When a surface C atom (bonded to 3 H, and to B of the adsorbate; 2.0 Å below the adsorbate-free surface's top heavy atom) beside reacted BF3 (split into CH3BF2 (with CH3 from the slab, with no bond to the surface) and F (on Si)) on amorphous SiO2 with 4.1 Si-CH3 per nm² (coverage 0.69 per nm²) is calculated with r²SCAN ΔSCF on r²SCAN+rVV10 geometries (remark: its lab check passed, but had no case like this; one small patch, and a learned potential made the glass; other products may be lower), the E_B(C 1s) (adsorbate-free surface E_vac = 0, calibrated to one experimental line) is 289.14 eV.